Simulation summary

r2SCAN run on polar orthorhombic Hf0.5Zr0.5O2 whose cation sites are 6.25% Y and 3.12% Ce, with 1.56% of the O sites vacant to compensate, stress-free, one quasi-random Zr15Hf14Y2CeO63 cell, uniform polarization reversal with oxygen crossing the cation planes, through Pbcm (remark: not checked against measurements) finished: energy barrier to polarisation reversal, ΔEb = 153.6 meV per formula unit, energy of the polarization-reversed state with respect to the starting state, for a fixed dopant arrangement = 15.7 meV per formula unit, Psp (half the switching charge along c) = 69.1 μC/cm2
r2SCAN+rVV10 run on Pca2_1 Hf0.5Zr0.5O2:Sc with 6.25% Sc on the cation sublattice and 1.56% compensating plus 1.56% uncompensated V_O on the O sublattice, stress-free, one quasi-random Hf15Zr15Sc2O62 cell, uniform polarization reversal through the tetragonal structure (remark: not checked against measurements) finished: energy barrier to polarisation reversal, ΔEb = 39.8 meV per formula unit, energy of the polarization-reversed state with respect to the starting state, for a fixed dopant arrangement = 4.1 meV per formula unit, Psp (half the switching charge along c) = 49.4 μC/cm2
HSE06 on r2SCAN+rVV10 geometries run on AlN (wurtzite), La content 16.7% of cation sites, (0001) film at 0% biaxial strain, one quasi-random Al40La8N48 cell, lowest unconstrained path found for polarization reversal in 48 formula units (remark: not checked against measurements) finished: energy barrier to polarisation reversal, ΔEb = 40.4 meV per formula unit
LDA run on wz-AlN:Mg,Mo with 12.5% Mg and 4.17% Mo as percentages of all cation sites, stress-free, one quasi-random Al40Mg6Mo2N48 cell, uniform polarization reversal through the layered hexagonal structure (remark: not checked against measurements) finished: energy barrier to polarisation reversal, ΔEb = 105.2 meV per formula unit, energy of the polarization-reversed state with respect to the starting state, for a fixed dopant arrangement = 3.2 meV per formula unit, Psp (half the switching charge along c) = 126.7 μC/cm2
LDA run on wurtzite Al0.75Sc0.25N with Zn on 18.8% of the cation sites and compensating vacancies on 6.25% of the N sites, stress-free, one quasi-random Al27Sc12Zn9N45 cell, uniform polarization reversal through the layered hexagonal structure (remark: not checked against measurements) finished: energy barrier to polarisation reversal, ΔEb = 40.3 meV per formula unit, energy of the polarization-reversed state with respect to the starting state, for a fixed dopant arrangement = -5.7 meV per formula unit
r2SCAN+rVV10 run on polar orthorhombic HfO2 whose cation sites are 3.12% La and 3.12% Al, with 1.56% of the O sites vacant to compensate, stress-free, one quasi-random Hf30LaAlO63 cell, uniform polarization reversal through the tetragonal structure (remark: not checked against measurements; the tetragonal structure is distorted) finished: energy barrier to polarisation reversal, ΔEb = 54.3 meV per formula unit, energy of the polarization-reversed state with respect to the starting state, for a fixed dopant arrangement = 26.4 meV per formula unit, Psp (half the switching charge along c) = 48.8 μC/cm2
r2SCAN+rVV10 run on polar orthorhombic ZrO2 (space group 29) with a cation-site Ti fraction of 6.25%, (001) film at -1% biaxial strain, one quasi-random Zr30Ti2O64 cell, lowest unconstrained path found for polarization reversal in 32 formula units (remark: not checked against measurements; the path passes a structure below both polar states) finished: energy barrier to polarisation reversal, ΔEb = 29.8 meV per formula unit
HSE06 on r2SCAN+rVV10 geometries run on polar Pca2₁ Hf0.5Zr0.5O2 containing Mg on 3.12% of cation sites together with compensating O-site vacancies on 1.56% of O sites, stress-free, one quasi-random Zr16Hf15MgO63 cell, uniform polarization reversal with the polar and spacer layers swapping roles (remark: not checked against measurements; may be too low, as this method's own top may lie elsewhere; another path to the same state is lower) finished: energy barrier to polarisation reversal, ΔEb = 58.3 meV per formula unit
r2SCAN+rVV10 run on GaN (wurtzite), B content 16.7% of cation sites, (0001) film at -3% biaxial strain, one quasi-random Ga40B8N48 cell, uniform polarization reversal through the layered hexagonal structure (remark: not checked against measurements) finished: energy barrier to polarisation reversal, ΔEb = 465.2 meV per formula unit, energy of the polarization-reversed state with respect to the starting state, for a fixed dopant arrangement = 5.0 meV per formula unit
r2SCAN run on wz-AlN:Zn,Si with 8.33% Zn and 8.33% Si as percentages of all cation sites, (0001) film at +1% biaxial strain, one quasi-random Al40Zn4Si4N48 cell, uniform polarization reversal through the layered hexagonal structure (remark: not checked against measurements) finished: energy barrier to polarisation reversal, ΔEb = 389.4 meV per formula unit, energy of the polarization-reversed state with respect to the starting state, for a fixed dopant arrangement = 0.8 meV per formula unit, Psp (half the switching charge along c) = 131.7 μC/cm2
PBEsol run on polar orthorhombic (Pca21) Hf0.5Zr0.5O2 with Gd on 6.25% of the cation sites, Ti on 3.12% of the cation sites and compensating vacancies on 1.56% of the O sites, stress-free, one quasi-random Zr15Hf14Gd2TiO63 cell, uniform polarization reversal through the tetragonal structure (remark: not checked against measurements) finished: energy barrier to polarisation reversal, ΔEb = 30.6 meV per formula unit, energy of the polarization-reversed state with respect to the starting state, for a fixed dopant arrangement = 2.9 meV per formula unit, Psp (half the switching charge along c) = 48.6 μC/cm2
r2SCAN run on ZnO (wurtzite), Mg content 50% of cation sites, (0001) film at -1% biaxial strain, one quasi-random Zn24Mg24O48 cell, lowest unconstrained path found for polarization reversal in 48 formula units (remark: not checked against measurements) finished: energy barrier to polarisation reversal, ΔEb = 57.4 meV per formula unit
r2SCAN+rVV10 run on polar orthorhombic HfO2 (Pca2₁) with N on 6.25% of anion sites, charge-compensated by vacancies on 3.12% of O sites, stress-free, Hf32O58N4 cell, uniform polarization reversal with oxygen crossing the cation planes, through Pbcm (remark: not checked against measurements) finished: energy barrier to polarisation reversal, ΔEb = 199.4 meV per formula unit, energy of the polarization-reversed state with respect to the starting state, for a fixed dopant arrangement = 19.0 meV per formula unit, Psp (half the switching charge along c) = 77.0 μC/cm2
r2SCAN+rVV10 run on polar orthorhombic Hf0.5Zr0.5O2 (space group 29) with a cation-site Ce fraction of 6.25%, (001) film at 0% biaxial strain, one quasi-random Hf15Zr15Ce2O64 cell, uniform polarization reversal through the tetragonal structure (remark: not checked against measurements) finished: energy barrier to polarisation reversal, ΔEb = 53.1 meV per formula unit, energy of the polarization-reversed state with respect to the starting state, for a fixed dopant arrangement = 2.9 meV per formula unit, Psp (half the switching charge along c) = 51.3 μC/cm2
r2SCAN+rVV10 run on Pca21-phase HfO2 with V on 12.5% and vacancies on 3.12% of the cation sites, the vacancies compensating the dopant charge, stress-free, one quasi-random Hf27V4O64 cell, uniform polarization reversal with the polar and spacer layers swapping roles (remark: not checked against measurements) finished: energy barrier to polarisation reversal, ΔEb = 59.5 meV per formula unit, energy of the polarization-reversed state with respect to the starting state, for a fixed dopant arrangement = 22.3 meV per formula unit, Psp (half the switching charge along c) = 44.7 μC/cm2
r2SCAN run on polar Pca2₁ ZrO2 containing Sr on 3.12% of cation sites together with compensating O-site vacancies on 1.56% of O sites, (001) film at +1% biaxial strain, one quasi-random Zr31SrO63 cell, lowest unconstrained path found for polarization reversal in 32 formula units (remark: not checked against measurements) finished: energy barrier to polarisation reversal, ΔEb = 23.8 meV per formula unit